At the r²SCAN level, Sc2InAlO6 in R3 (remark: doubtful) shows a directionally averaged hole effective mass (harmonic mean) of 1.806 m_0.
According to AM05, a two-dimensional structure of LiSbBr₄ has a calculated E_g (direct) of 2.221 eV.